α-cristobalite SiO2(101) with OSiMe3 and OH coverages of 2.4 and 2.4 nm⁻², C atom (bonded to 3 H and Al; one of 2 alike) of intact adsorbed AlHMe2, at a coverage of 0.61/nm² | HSE06 ΔSCF on r2SCAN+rVV10 geometries (remark: not checked against measurements; one of several forms of this termination) | core-level C 1s binding-energy shift (relative to C bonded to 3 H and Al in gaseous AlHMe2): -1.84 eV
hydroxyl-terminated α-Al2O3(0001) at a bridging OH coverage of 15.3 nm⁻², C atom (in a molecule with no bond to the surface; bonded to 2 H, C and P) of intact adsorbed BuPO3H2, at a coverage of 0.73/nm² | PBEsol ΔSCF on r2SCAN+rVV10 geometries (remark: not checked against measurements) | core-level C 1s binding-energy shift (relative to C bonded to 2 H, C and P in gaseous BuPO3H2): -1.33 eV